## tetragonal In2GaAlP4 (space group I-4), +2% equibiaxial strain in (100)
AM05 results
hole mass (harmonic mean over directions): 0.218 m_e

## cubic perovskite calcium zirconium oxide
WC results
remark: doubtful
hole mass (harmonic mean over directions): 1.266 m_e

## rhombohedral Li2TaNbO6 (space group R3), +1.5% equibiaxial strain in (11-20)
GGA-PBE results
hole mass (harmonic mean over directions): 1.942 m_e

## ferroelectric LN, +0.8% equibiaxial strain in (10-10)
GGA-PBEsol results
hole mass (harmonic mean over directions): 1.853 m_e
energy relative to the unstrained cell: 0.803 meV/atom
mean in-plane stress, positive in tension: 1.912 GPa

## 15R-silicon carbide, +2.25% shear, axes [0001] and [11-20]
GFN1-xTB (tight binding) results
hole mass (harmonic mean over directions): 0.949 m_e
measured: unstrained SiC (phase not stated): hole mass = 1 m_e (mean value)

## orthorhombic HfZrTi2O8 (space group Pmm2)
LDA results
remark: doubtful
hole mass (harmonic mean over directions): 1.113 m_e

## tetragonal K2TaNbO6 (space group P4mm), +1.5% axial strain in the [100] direction
WC results
remark: doubtful
hole mass (harmonic mean over directions): 1.530 m_e

## SnGe5Te3Se3, sheet
r²SCAN results
hole mass (harmonic mean over directions): 0.336 m_e